With ωB97M-V//ωB97X-D3(BJ), we obtain for gaseous LaH(OiPr)2 (name: hydridodiisopropoxolanthanum) a La 6s share of the extra electron's orbital in the relaxed anion of 40 %, a La 5d share of the extra electron's orbital in the relaxed anion of 22 %, a share of the extra electron's orbital in the relaxed anion that lies outside the free atoms' occupied shells of 34 % and a root-mean-square radius of the extra electron's orbital in the relaxed anion of 3.1 Å.